Computed values

Compound; Case; Functional; Remark; Shortest Fe–C(ligand) bond length [Å]; Longest bond length from Fe to the ligand's C [Å]; Shortest Fe–O(aqua) bond length [Å]; Longest Fe–OH2 bond length [Å]
aqueous [Fe(CN)4(H2O)2]²⁻; "octahedral, singlet, ligand bound by 4 C; ligand, in any protonation state: cyanide"; B3LYP-D4/C-PCM with no outer waters; a species may have a lower form; 1.904; 1.958; 2.127; 2.137